Task: estimate the PBEsol result for Na$_2$Al$_2$S$_3$Te (C2, no. 5).
Answer: mean atomic volume 24.6 Å^3/atom

Task: estimate the r2SCAN result for Hf3Ti2In (Cmmm) (at 6 GPa).
Answer: mean atomic volume 19.4 Å^3/atom

Q: What does HISS give for Zr4Al (I4/m)?
A: The mean atomic volume is 21.9 Å^3/atom.

Task: estimate the PBEsol result for ZrAgZn$_2$ (Fm$\bar{3}$m, no. 225).
Answer: mean atomic volume 16.2 Å^3/atom